Computed values

Task: estimate the DFT-r2SCAN result for monoclinic BaHo<sub>4</sub>Si<sub>5</sub>O<sub>17</sub> (P2<sub>1</sub>/m, #11).
Answer: field gradient Vzz (Ba) 9.67 ×10²¹ V/m², field gradient's asymmetry (Ba) 0.36, quadrupole coupling size (Ba) 55.2 MHz and highest NQR line (Ba) 28.2 MHz

Task: estimate the DFT-r2SCAN result for hexagonal LuNi<sub>4</sub>B (P6/mmm, #191).
Answer: width of hyperbolic range 0.00 eV and mean interband ε2 from 800 to 2500 nm 47

Task: estimate the DFT-r2SCAN result for trigonal Ca<sub>2</sub>MgGa<sub>6</sub> (P-3m1, #164).
Answer: interband ε2 (3 eV) 16 and interband ε2 (5 eV) 4.4

Q: What does DFT-r2SCAN give for monoclinic Sr<sub>2</sub>MgAg<sub>2</sub> (C2/c, #15)?
A: The interband ε2 (3 eV) is 2.6 and the interband ε2 (5 eV) is 2.5.